| Crystal | Functional | Remark | Energy of adsorption (negative = exothermic) [eV] | Formation energy w.r.t. CH4(g) + H2O(g) + H2(g) [eV] |
|---|---|---|---|---|
| CO on the Al/Ni-terminated (110) surface of NiAl | RPBE//rev-vdW-DF2 | the same calculation in rev-vdW-DF2 missed its lab check | -0.92 | 1.79 |